Simulation summary

We ran r2SCAN+D3(BJ) on SnPtS2Se2 in #8 and found that its ΔEf is -0.5 eV/atom.
When Sc4RuCo in #97 is calculated with HSE06, the calculated energy band gap is 0.0 eV.
We ran HSE06 on the (110) surface of Mg3Y4Ru2 in P2/m (3.4 Å film) and found that its work function Φ is 3.1 eV.
We ran HSEsol on Sc6CN2 in #12 and found that its calculated energy band gap is 0.0 eV.
We ran r2SCAN+rVV10 on the (001) surface of ferberite (FeWO4) in P2/c (4.9 Å film) and found that its maximum site-projected spin moment is 3.359 Bohr magnetons.
We ran r2SCAN on a neutral native K interstitial in CsKCdSn in #38 (relative to the pure elements, supercell of 32 atoms) and found that its E_form is 0.7 eV.
When Ta3Cu2 in #69 is calculated with PBEsol (remark: doubtful: it relaxed to a cell whose proportions differ from the given one's by over 8%), the average volume per atom is 15 A^3/atom.
When Pb replacing Sc in AlB2-type scandium diboride in #191 (substitution level 1/8) is calculated with PET-OMat-S (machine-learned potential), the substitution energy is 5.6 eV.